DFT results

crystal; symmetry; case; functional; remark; hole eff. mass (directional harmonic avg.) [m₀]
Y2Al3InN6; P1, triclinic; -; r²SCAN; doubtful; 1.749
ordered In0.2Ga0.8N; Cm, monoclinic; at 1.5 GPa; GGA-PBEsol; -; 0.311